Calculated properties

| compound | space group | case | functional | result |
|---|---|---|---|---|
| orthorhombic UBC | Cmcm | (100) face, 7.2 Å thick layer | DFT (r2SCAN) | γ_surf 2.83 J m⁻² |
| tetragonal TaRu3Ge2 | P4/mmm | - | PET-OMAD-S (machine-learned potential) | single-crystal elastic constant C44 84.72 GPa; polycrystalline Poisson's ratio ν (Hill average) 0.331; polycrystalline longitudinal sound velocity 5.385 km s⁻¹; polycrystalline transverse sound velocity 2.705 km s⁻¹; Debye temperature derived from elastic moduli 374.2 K |